Computed values

- V16Cd8C11 (P2/m, monoclinic): DFT (r2SCAN) magnetic moment 0.00 μB per atom
- CuIn5S8 (R-3m, rhombohedral): HSEsol magnetic moment 0.00 μB per atom